{"compound": "the reaction AlH(CH3)2* → Al(CH3)2* + H* on Al/Ni-terminated NiAl(110) precovered with 3.0 (EtCp) per nm²", "system": "1.64 nm² cell", "method": "optB88-vdW//rev-vdW-DF2", "remark": "the same calculation in rev-vdW-DF2 missed its lab check on clean surfaces' barriers; the layer rearranges into a higher form than its reference, and a lower one may exist", "energy barrier for the surface reaction from the adsorbed initial state [eV]": 0.20, "activation energy of the reverse reaction from the separately adsorbed products [eV]": 0.04}
{"compound": "the reaction Si3H8* → SiH3SiH2* + SiH3* on Si-terminated tetragonal MoSi2(112) precovered with 1.8 C6H6 per nm²", "system": "1.65 nm² cell", "method": "optB88-vdW//rev-vdW-DF2", "remark": "the same calculation in rev-vdW-DF2 missed its lab check on clean surfaces' barriers; only an estimate, as no saddle converged", "energy barrier for the surface reaction from the adsorbed initial state [eV]": 0.97, "transition-state energy referenced to the vapour-phase reactant [eV]": 0.12}